Calculations on LaMgZn17 (R3m) with DFT-r2SCAN yield a hyperbolic window width of 0.00 eV and an average interband ε₂ between 800 and 2500 nm of 78.
Calculations on La6InBi (P4/mmm) with DFT-r2SCAN yield a bulk modulus of 40 GPa.
With r²SCAN+rVV10, we obtain for BaAu2Bi2 (P4/nmm) a Ba 5d projected DOS at the Fermi level (states/eV per Ba atom) of 0.30, an Au 5d projected DOS at the Fermi level (states/eV per Au atom) of 0.13, a Bi 6s projected DOS at the Fermi level (states/eV per Bi atom) of 0.020 and a Bi 6p projected DOS at the Fermi level (states/eV per Bi atom) of 0.57.
With r²SCAN+U, we obtain for CaNiPt$_{3}$O$_{8}$ (R$\bar{3}$m) a hole effective mass m$_{h}$* in the (001) plane of 3.7 m₀ and an effective mass of holes in the c direction of 6.8 m₀.
With DFT-r2SCAN, we obtain for CeU$_{3}$Pu$_{2}$N$_{6}$ (C2/m) a shortest U–N distance of 2.37 Å, a shortest Pu–N distance of 2.54 Å and a shortest Ce–N distance of 2.57 Å.
Calculations on ScMn6Ge6 (Immm) with DFT-r2SCAN yield a magnetic moment per atom of 0.99 Bohr magnetons per atom.
With DFT-r2SCAN, we obtain for Ce$_{2}$Te$_{7}$O$_{17}$Cl$_{2}$ (P2/c) a ΔE$_{f}$ of -1.62 eV atom⁻¹.
With DFT-r2SCAN, we obtain for HfMoGe (Pnma) an interband contribution to ε$_{2}$ at 3 eV of 19 and an interband contribution to ε$_{2}$ at 5 eV of 11.
Calculations on NbCoIr$_{2}$ (Amm2) with DFT-r2SCAN (remark: metallic, and in good metals electrons carry most of the heat) yield a Pugh's ductility index (B/G) of 1.87, a longitudinal wave velocity of 5.52 km s⁻¹, a shear sound velocity of 3.09 km s⁻¹, an average acoustic velocity of 3.44 km s⁻¹, a Debye temperature of 423 K and a glass limit of κ$_{lat}$ of 1.1 W/(m K).
Calculations on C$_{22}$H$_{18}$N$_{4}$O$_{2}$S$_{2}$ (P$\bar{1}$) with r²SCAN+rVV10 yield a mean atoms-in-molecules (AIM) charge on C of 0.21 e, a mean atoms-in-molecules (AIM) charge on H of 0.17 e, a mean atoms-in-molecules (AIM) charge on O of -1.20 e, a mean atoms-in-molecules (AIM) charge on N of -1.32 e and a mean atoms-in-molecules (AIM) charge on S of -0.01 e.
Calculations on NiRuF$_{6}$ (R$\bar{3}$) with r²SCAN+U yield a bulk modulus of 41 GPa.
Calculations on Rb$_{2}$AgVS$_{4}$ (Fddd) with r²SCAN+rVV10 yield a bandgap pressure coefficient α$_{P}$ of 0.5 meV/GPa, a calculated slope of E$_{g}$ versus the natural logarithm of volume of -0.01 eV, a calculated volume deformation potential of the minimum direct band gap of 0.02 eV and an inverse volume compressibility of 20.4 GPa.
With DFT-r2SCAN, we obtain for Am(OH)$_{3}$ (P6$_{3}$/m) a ΔE$_{f}$ of -1.85 eV atom⁻¹. Measurements on it find a formation enthalpy of -1366.8 kJ/mol (hexagonal, powder, 298.15 K, recalculated with revised Am metal dissolution enthalpy, solution calorimetry).
With DFT-r2SCAN, we obtain for ZrVMn$_{4}$ (R3m) a real permittivity ε′ at 633 nm of 3.2 and an optical dielectric constant (imaginary part, 633 nm) of 28.
Calculations on MgTi$_{11}$O$_{20}$ (Cm) with r²SCAN+U yield a ΔE$_{f}$ of -3.24 eV atom⁻¹.
Calculations on divanadium phosphide (Pnma) with DFT-r2SCAN (remark: metallic, and in good metals electrons carry most of the heat) yield an electronic thermal conductivity from the Wiedemann–Franz law at 300 K of 15 W/(m K), a Pugh's ductility index (B/G) of 1.92, a longitudinal wave velocity of 7.95 km s⁻¹, a shear sound velocity of 4.41 km s⁻¹, an average acoustic velocity of 4.91 km s⁻¹, a Debye temperature of 629 K and a glass limit of κ$_{lat}$ of 1.7 W/(m K).
Calculations on BaAsS3 (Pna21) with r²SCAN+rVV10 yield an atomic volume of 26.3 A^3/atom.
With DFT-r2SCAN, we obtain for BaV$_{8}$O$_{21}$ (P$\bar{1}$) a conduction-band density-of-states effective mass of 2.7 m₀, an effective density of states in the conduction band at 300 K of 1.1e+20 per cm³, an energy difference between the first and second conduction bands of 0.59 eV, a hole mass of 5.8 m₀, a density-of-states mass m$_{d}$* for holes of 6.2 m₀ and an effective valence band density of states (300 K) of 3.9e+20 per cm³.
With DFT-r2SCAN, we obtain for Fe$_{2}$Pt (P6$_{3}$/mmc) an atomic volume of 12.9 A^3/atom.
With r²SCAN+rVV10 shifted to the HSE06 gap, we obtain for TlHIBr (R3m) an ordinary-ray index of refraction at a wavelength of 589 nm of 1.91 and a refractive index for 589 nm light polarised parallel to the c-axis of 2.15.
With DFT-r2SCAN, we obtain for Ca$_{3}$Al$_{2}$As$_{4}$ (C2/c) a conduction-band density-of-states effective mass of 1.5 m₀, an effective density of states in the conduction band at 300 K of 4.6e+19 per cm³, an energy difference between the first and second conduction bands of 0.06 eV, a hole mass of 0.35 m₀, a density-of-states mass m$_{d}$* for holes of 0.41 m₀ and an effective valence band density of states (300 K) of 6.7e+18 per cm³.
Calculations on Li$_{2}$Cr$_{3}$PaN$_{6}$ (C2/m) with DFT-r2SCAN yield a J$_{s}$ of 0.10 T and a spin polarisation P(E$_{F}$) of 70 %.
With DFT-r2SCAN, we obtain for Nd$_{2}$H$_{2}$SeS (P$\bar{3}$m1) a shortest Nd–H distance of 2.29 Å, a shortest Nd–S distance of 2.97 Å and a shortest H–Se distance of 3.05 Å.
With DFT-r2SCAN, we obtain for Ba3Pd4Ag2 (C2/m) a ΔE$_{f}$ of -0.48 eV atom⁻¹.